Calculated properties

DFT (PBE) gives InScNP [P3m1] (+0.75% (0001) biaxial strain) a computed E_g (direct) of 1.117 eV.
DFT (PBE) predicts that Ba2PbSn3O9 [P4/mmm] (shear strain of +1.2% between the [100] and [001] directions) has a computed E_g (direct) of 1.248 eV.
HSE06@PBE gives NaSi [C2/c] (+2.4% biaxial strain in the (001) plane) a computed E_g (direct) of 1.738 eV.
DFT (PBEsol) predicts that Ge2ZrTiO6 [I4mm] has a computed E_g (direct) of 2.550 eV.